Simulation summary

Ce₄US₁₀ (No. 87) was studied in DFT (r2SCAN), where its NN U–S separation equals 2.81 Å and its NN Ce–S separation equals 2.84 Å.

Within DFT (r2SCAN), CaMg₂AgIn₄ (No. 166) is found to have a NN Ag–In separation of 2.96 Å, a NN Mg–In separation of 2.97 Å and a NN Ca–In separation of 3.23 Å.

Tl5BiS4 (C2/m) was studied in r²SCAN+rVV10, where its NN Bi–S separation equals 2.82 Å and its NN Tl–S separation equals 2.82 Å.

Within DFT (r2SCAN), MoNi₈Ir₂ (No. 2) is found to have a closest Ni–Ni contact distance of 2.48 Å, a NN Ni–Ir separation of 2.50 Å and a NN Mo–Ni separation of 2.52 Å.

CaIrF₆ (No. 225) was studied in DFT (r2SCAN), where its NN Ir–F separation equals 1.94 Å and its NN Ca–F separation equals 2.24 Å.

Within DFT (r2SCAN), La3Mg7Pd4 (C2/m) is found to have a NN Mg–Pd separation of 2.69 Å and a NN La–Pd separation of 3.07 Å.

CaPd4In2Ga (R-3m) was studied in DFT (r2SCAN), where its NN Pd–Ga separation equals 2.45 Å, its NN Pd–In separation equals 2.69 Å and its NN Ca–Pd separation equals 3.05 Å.

Within DFT (r2SCAN), GaAlS₃ (No. 62) is found to have a NN Ga–S separation of 2.27 Å and a NN Al–S separation of 2.38 Å.

YHfZr₂P₄ (No. 10) was studied in DFT (r2SCAN), where its NN Zr–P separation equals 2.63 Å, its NN Hf–P separation equals 2.66 Å and its NN Y–P separation equals 2.73 Å.

Within r²SCAN+rVV10, RbCr₅Te₈ (No. 12) is found to have a NN Cr–Te separation of 2.70 Å and a NN Rb–Te separation of 3.77 Å.

Within DFT (r2SCAN), Rb₅KAu₆ (No. 71) is found to have a NN K–Au separation of 3.44 Å and a NN Rb–Au separation of 3.49 Å.

MgZrIn2 (Cmmm) was studied in DFT (r2SCAN), where its NN Mg–In separation equals 3.14 Å and its NN Zr–In separation equals 3.14 Å.

Mg₃Cu₄Al₂ (No. 12) was studied in DFT (r2SCAN), where its NN Cu–Al separation equals 2.42 Å, its closest Cu–Cu contact distance equals 2.44 Å and its NN Mg–Cu separation equals 2.62 Å.

Mg₂MoGa₃ (No. 63) was studied in DFT (r2SCAN), where its closest Ga–Ga contact distance equals 2.55 Å, its NN Mo–Ga separation equals 2.57 Å and its NN Mg–Ga separation equals 2.90 Å.

BaGdF5 (C2/c) was studied in DFT (r2SCAN), where its NN Gd–F separation equals 2.28 Å and its NN Ba–F separation equals 2.69 Å.

MgAuZn (No. 107) was studied in DFT (r2SCAN), where its NN Au–Zn separation equals 2.77 Å and its NN Mg–Au separation equals 2.80 Å.

Within DFT (r2SCAN), CeCuSi (No. 194) is found to have a NN Cu–Si separation of 2.41 Å and a NN Ce–Cu separation of 3.16 Å.

La₅PdCu₂ (No. 140) was studied in DFT (r2SCAN), where its closest Cu–Cu contact distance equals 2.44 Å, its NN La–Cu separation equals 2.96 Å and its NN La–Pd separation equals 3.19 Å.

Within DFT (r2SCAN), Y₃Pt₄Ge₆ (No. 11) is found to have a NN Pt–Ge separation of 2.40 Å and a NN Y–Ge separation of 3.02 Å.

Within r²SCAN+rVV10, KGdHgTe₃ (No. 63) is found to have a NN Hg–Te separation of 2.79 Å, a NN Gd–Te separation of 3.13 Å and a NN K–Te separation of 3.56 Å.

Ba₄Ga₄SnSe₁₂ (No. 114) was studied in r²SCAN+rVV10, where its NN Ga–Se separation equals 2.36 Å, its NN Sn–Se separation equals 2.54 Å and its NN Ba–Se separation equals 3.28 Å.

Fe4Al (I4/m) was studied in DFT (r2SCAN), where its closest Fe–Fe contact distance equals 2.46 Å and its NN Fe–Al separation equals 2.51 Å.

Within DFT (r2SCAN), Sc₅Mo₂C₇ (No. 65) is found to have a closest C–C contact distance of 1.34 Å, a NN Mo–C separation of 2.04 Å and a NN Sc–C separation of 2.29 Å.

Within r²SCAN+rVV10, KSe₃ (No. 5) is found to have a closest Se–Se contact distance of 2.35 Å and a NN K–Se separation of 3.26 Å.